Computed values

Cs2MnPo2 (Ibam) / DFT-HSE06 / theoretical minimum direct band gap 2.55 eV / theoretical Eg (with SOC) 1.92 eV